First-principles data

We ran r2SCAN+D3(BJ) on a neutral Cd-on-Sn antisite in CdSnZnO3 (P21/m) (24-atom cell, from the pure elements) and found that its formation energy E_f is 1.39 eV. When a neutral Pb antisite on the Ba site (Pb_Ba) in Ba2PbB6O12 (R-3) (42-atom cell, μi = μi(pure element)) is calculated with DFT (r2SCAN), the formation energy E_f is 4.76 eV. We ran DFT (PBEsol) on a neutral O interstitial in Ag3MnP2O8 (P-1) (42-atom cell, from the pure elements) and found that its formation energy E_f is 1.79 eV. We ran SCAN+rVV10 on a neutral missing F atom (v_F) (11-fold site) in Pb4F7I (Cmcm) (24-atom cell, μi = μi(pure element)) (remark: doubtful: it includes the strain energy of another functional's geometry) and found that its formation energy E_f is 5.20 eV. When a neutral Cu vacancy in a sheet of CuAsO2 (32-atom cell, from the pure elements) is calculated with DFT (r2SCAN), the formation energy E_f is 0.32 eV. When neutral O at an interstitial site (O_i) in Mg5Ta3N8 (R-3m) (32-atom cell, μi = μi(pure element)) is calculated with r2SCAN+rVV10, the formation energy E_f is 1.11 eV. We ran DFT (r2SCAN) on a neutral missing Ga atom (v_Ga) in L21 TiFe2Ga (32-atom cell, μi = μi(pure element)) (remark: doubtful: the cell may not be fully relaxed) and found that its formation energy E_f is 1.82 eV. We ran MS1 on a neutral Si vacancy (site 7 of 7) in Si11C (Pmm2) (48-atom cell, Si-rich) (remark: doubtful: it includes the strain energy of another functional's geometry) and found that its formation energy E_f is 1.86 eV. We ran hybrid DFT (HSE06) on a neutral Ca interstitial in CaSc2In9 (P4/mmm) (24-atom cell, from the pure elements) (remark: doubtful: it includes the strain energy of another functional's geometry) and found that its formation energy E_f is 2.24 eV. We ran SevenNet-0 (machine-learned potential) on a neutral Ti antisite on the Cu site (Ti_Cu) (9-fold site) in Ti3Cu4Si2 (P-62m) (27-atom cell, μi = μi(pure element)) and found that its formation energy E_f is 0.98 eV. We ran PET-OMat-S (machine-learned potential) on neutral N at an interstitial site (N_i) in MgZr9In2 (P4/mmm) (24-atom cell, μi = μi(pure element)) and found that its formation energy E_f is -3.26 eV. When a neutral Sn antisite on the S site (Sn_S) (next to 1 Pb and 5 Sn) in PbSn4S5 (I4) (30-atom cell, μi = μi(pure element)) is calculated with DFT (r2SCAN) (remark: doubtful: the cells may differ in a second way, such as a distortion that only some of them made, so their differences needn't come from the stated change), the formation energy E_f is 1.89 eV. We ran PET-OMat-S (machine-learned potential) on a neutral Cl antisite on the S site (Cl_S) in Mn2SCl2 (C2/m) (30-atom cell, μi = μi(pure element)) (remark: doubtful: it includes the strain energy of another functional's geometry) and found that its formation energy E_f is -0.14 eV. When a neutral Cu interstitial in RaCoO6At (P312) (27-atom cell, from the pure elements) is calculated with hybrid DFT (HSE06) (remark: doubtful: it includes the strain energy of another functional's geometry), the formation energy E_f is 2.11 eV. When a neutral missing Zr atom (v_Zr) in Zr3Ta2Ge3 (P63/mcm) (32-atom cell, μi = μi(pure element)) is calculated with DFT (r2SCAN), the formation energy E_f is 3.07 eV. We ran DFT-LDA on a neutral Ni antisite on the Ge site (Ni_Ge) in La2Ni2GeSi (P4mm) (24-atom cell, μi = μi(pure element)) (remark: doubtful: it includes the strain energy of another functional's geometry) and found that its formation energy E_f is 1.95 eV. When a neutral missing Si atom (v_Si) (site 1 of 7) in ordered Ge1.25Si1.75C (P1) (32-atom cell, μi = μi(pure element)) is calculated with hybrid DFT (HSE06) (remark: doubtful: it includes the strain energy of another functional's geometry), the formation energy E_f is 0.76 eV. We ran SevenNet-0 (machine-learned potential) on a neutral missing Sr atom (v_Sr) in SrGeN2 (I-42d) (32-atom cell, μi = μi(pure element)) and found that its formation energy E_f is 2.05 eV. We ran PET-OMat-S+D3(BJ) (machine-learned potential) on a neutral missing Ga atom (v_Ga) in defect stannite ZnGa2Se4 (35-atom cell, μi = μi(pure element)) and found that its formation energy E_f is 3.95 eV. We ran MACE-MPA-0 (machine-learned potential) on a neutral missing As atom (v_As) in ordered Ga0.25Al0.75As (I-42m) (32-atom cell, μi = μi(pure element)) and found that its formation energy E_f is 3.26 eV. When a neutral Mn antisite on the Ge site (Mn_Ge) in CaMnGe2O7 (C2) (33-atom cell, μi = μi(pure element)) is calculated with DFT (PBEsol), the formation energy E_f is 0.58 eV. When the neutral Ge self-interstitial (Ge_i) in Ge11Si (P1) (36-site supercell, μ_Ge at the Ge-rich limit) is calculated with hybrid DFT (HSE06) (remark: doubtful: it includes the strain energy of another functional's geometry), the formation energy E_f is 4.74 eV. We ran hybrid DFT (HSE06) on a neutral Zr-on-Se antisite (next to 3 Li and 3 Mn) in LiZrMn2Se6 (P-3m1) (30-atom cell, from the pure elements) (remark: doubtful: it includes the strain energy of another functional's geometry) and found that its formation energy E_f is 1.82 eV. When a neutral missing Zr atom (v_Zr) in Mg2ZrTiN4 (P2/m) (48-atom cell, μi = μi(pure element)) is calculated with DFT-LDA (remark: doubtful: it includes the strain energy of another functional's geometry), the formation energy E_f is 11.16 eV.